Compound  Space group  System  Theory  Remark  Result  lab value
GeBi2Te4  -  nanosheet, in-plane strain: +0.5%, biaxial  PET-OMAD-S (machine-learned potential)  without LO-TO splitting  top optical phonon 171 cm⁻¹  -
AuGaCl4  Cmmm  -  PBE+D3(BJ)  doubtful: the gap is so narrow that the bands may be crossed or inverted  calculated band gap 0.06 eV  -
Zn4SSe2Te  Fmm2  -  GGA-PBEsol  doubtful: it includes the strain energy of another functional's geometry  energy relative to the I-4 order -7.367 meV/atom  -
Al2PAs  P3m1  uniaxially strained by +1.5% along [11-20]  DFT-LDA  -  lowest optical phonon at the zone centre (negative if imaginary) 48.77 cm⁻¹; mean electronic relative permittivity 8.890; long-wavelength refractive index (mean over directions) 2.982  -
Ni3Ga2Sb2  C2/m  uniaxially strained by -1.5% along [100]  GGA-PBE  -  lattice constant a 12.09 Å; lattice constant b 3.846 Å; lattice constant c 5.708 Å; density 7.733 g/cm³; mean distance to the nearest neighbour 2.436 Å; shortest distance from Ga to its first shell of neighbours 2.406 Å  -
gold (Au)  -  external pressure of 7.5 GPa  DFT-LDA  -  density of states within about 0.2 eV of the Fermi level 0.274 states/eV per atom; mean Fermi velocity 13.63 10⁵ m/s  -
Mn2Fe3  Fmmm  -2.4% biaxial strain in the (001) plane  GGA-PBEsol  -  calculated band gap 0.00 eV  -
CuInTe2  I-42d  +0.75% biaxial strain in the (100) plane  SevenNet-l3i5 (machine-learned potential)  -  energy relative to the unstrained cell 0.506 meV/atom; mean in-plane stress, positive in tension 0.344 GPa  -
GeSiSb2Cl2  Pmm2  on the lattice of GeSiBi2Cl2  r2SCAN+D3(BJ)  -  mean distance to the nearest neighbour 2.456 Å; mean distance from the Sb site to its 2 nearest neighbours 2.596 Å  -
scandium oxysulfide (Sc2O2S)  P63/mmc  uniaxially strained by +1.5% along [1-100]  revPBE  -  mean electron mass 0.82 electron masses  -
MnCoNi6  P4/mmm  -  MEAM (force field)  -  lowest optical phonon at the zone centre (negative if imaginary) 153.4 cm⁻¹  -
TaReS2Te2  P-6m2  -  r2SCAN+D3(BJ)-ATM+SOC  -  density of states within about 0.2 eV of the Fermi level 0.901 states/eV per atom  -
Ti4CoAlN2  P-6m2  uniaxially strained by -3% along [0001]  SCAN  -  calculated band gap 0.00 eV  -
Ga6PAs2Sb3  Pm  +1.5% strain along [001], no Poisson relaxation  GGA-PBE  -  calculated band gap 0.00 eV  -
cubic FeBiO3  -  -  DFT-LDA  -  density of states within about 0.2 eV of the Fermi level 0.520 states/eV per atom; spin polarisation near the Fermi level -56.57 %; largest spin moment on one atom 2.476 μB  FeBiO3 (perovskite, R3c): ordered moment 3.7 μB (for Fe, neutron diffraction)
CdHgSeTe  R3m  -  DFT-LDA  -  energy of formation -0.31 eV per atom  -
Ga3N2Sb  P63mc  -  HSEsol  -  calculated band gap 0.00 eV  -
aluminum vanadate (AlVO4)  Cmmm  -  r²SCAN  -  density 4.250 g/cm³; mean distance to the nearest neighbour 1.862 Å; lattice constant a 6.160 Å; lattice constant b 6.407 Å; lattice constant c 2.810 Å; mean distance from the Al site to its 6 nearest neighbours 1.899 Å  -
cubic perovskite cesium cadmium fluoride  Pm-3m  -  GGA-PBE  -  static permittivity 9.6  -
GeSi2C2  R3m  -  DFT-LDA  -  volume 12.2 Å³ per atom  -
LaBiFe2O6  R3  -  revTPSS  -  largest spin moment on one atom 3.784 μB  -
Ga5Al2SbAs6  R3m  external pressure of 4 GPa  GGA-PBEsol  -  lattice constant a 3.983 Å; lattice constant c 68.44 Å; density 5.158 g/cm³; mean distance to the nearest neighbour 2.424 Å; shortest distance from As to its first shell of neighbours 2.411 Å; longest distance from As to its first shell of neighbours 2.429 Å  -
SnSi2C3  I-4m2  -2.4% biaxial strain in the (001) plane  MACE-MPA-0+D3(BJ) (machine-learned potential)  -  energy relative to the unstrained cell 12.04 meV/atom; mean in-plane stress, positive in tension -6.902 GPa  -
Cu2InAlO4  P-3m1  +1% biaxial strain in the (10-10) plane  PBE+D3(BJ)  -  calculated smallest direct gap 1.284 eV  -